rev-vdW-DF2//r²SCAN+rVV10 gives the reaction Hf(acac)* + F* + Sn(acac)2(g) → Hf(acac)2* + SnF(acac)(g) at a top Hf atom (originally bonded to 6 F) on HfF₄ (1̄11) surface (1.78 nm² surface cell) (remark: not checked against measurements) a reaction energy for uptake of the ligand of -0.57 eV.
ωB97M-V//r²SCAN+rVV10 gives the reaction Hf(SCH3)2* + F* + CH3SH(g) → Hf(SCH3)3* + HF(g) at a top Hf atom (originally bonded to 6 F; already out on the surface, 6.3 Å from its lattice site) on fluorine-terminated m-HfO₂(1̄11) with a F surface density of 18.3 nm⁻² (restructured surface, 1.31 nm² supercell) (remark: not checked against measurements; includes a rearrangement of the surface; the surface has many rebuilt forms, and lower ones may exist; the surface is metastable, as it has a lower form) a reaction energy for uptake of the ligand of 0.83 eV.